monoclinic Ca2Ir2GaSn3 intermetallic in Cm was studied in r²SCAN, where its volume equals 21.5 Å³ per atom.